Computed values

GeBi2Te4, neutral Te-on-Bi antisite in a sheet, 28-atom cell by PBE → work function Φ 4.71 eV